DFT-PBE run on Rb2SnSi2O7 (space group R-3m) finished: E_form = -2.27 eV/atom
DFT-r2SCAN run on TiPd2 (space group Immm) finished: E_form = -0.65 eV/atom
DFT-HSE06 run on MnTcO3 (space group Pnma) finished: E_form = -1.72 eV/atom
r2SCAN+D4 run on NH2Cl3 (space group P21/m) finished: E_form = -0.19 eV/atom
DFT-r2SCAN run on LiBeN (space group I-4) finished: E_form = -0.87 eV/atom
r2SCAN+rVV10 run on FeO2H (space group P63/mmc) finished: E_form = -1.39 eV/atom [measured: FeO2H (α (goethite), Pnma): formation enthalpy -559.6 kJ/mol (298 K)]
r2SCAN+D4 run on N2H2S3Cl4 (space group C2) finished: E_form = -0.02 eV/atom
DFT-PBE run on cubic Cs2NaAlF6 (space group Fm-3m) finished: E_form = -3.13 eV/atom
DFT-r2SCAN run on Ca3Y2Hf3O12 (space group P1) finished: E_form = -3.67 eV/atom
r2SCAN+U run on LiFe3O5 (space group C2/m) finished: E_form = -1.77 eV/atom
DFT-PBE run on Pd3Cu (space group Fm-3m) finished: E_form = 0.01 eV/atom
r2SCAN+rVV10 run on TlPbBr2Cl (space group Cmcm) finished: E_form = -1.13 eV/atom